According to SevenNet-0 (machine-learned potential), HfTa3C4 in Pm-3m (+3% biaxial strain in the (111) plane, other dimensions held) (remark: without LO-TO splitting) has a highest phonon wavenumber at q = 0 (without LO–TO splitting) of 507 cm-1.
According to MACE-MPA-0 (machine-learned potential), zinc silicon nitride in P3m1 (+2.25% biaxial strain in the (0001) plane) (remark: without LO-TO splitting) has a highest phonon wavenumber at q = 0 (without LO–TO splitting) of 939 cm-1.